## monoclinic MgZrSnO$_{4}$ (Pc, No. 7)
r²SCAN+rVV10 results
atomic volume: 14 Å³/atom

## triclinic Ca$_{3}$MgFe$_{4}$(CO$_{3}$)$_{10}$ (P1, No. 1)
r²SCAN+U results
net spin moment: 0.0 μ_B/atom

## rhombohedral barium zirconium borate (R$\bar{3}$c, No. 167)
r²SCAN+rVV10 results
compression modulus: 102 GPa

## trigonal cesium monoxide (P$\bar{3}$m1, No. 164)
r²SCAN+rVV10 results
density: 4.81 g/cm^3
cohesive energy E$_{c}$: 2.66 eV atom⁻¹
experiment: Cs2O (R-3m): density 4.68 g/cm³, cohesive energy 173 kcal/mol (atomization energy per formula unit)